DFT results

Formula; Symmetry; Functional; Lowest optical phonon frequency at Γ (imaginary shown as negative) [cm^-1]
In2AlP2As; I-4m2; DFT (PBEsol); 55.40
ordered In0.5Ga0.5P; P3m1; PET-MAD-S 1.6 (machine-learned potential); 66.93
LiScSTe; Pmm2; PET-OMat-S (machine-learned potential); 74.82
ordered Sr0.5Ca0.5O; Pnma; rigid-ion Morse (force field); 36.41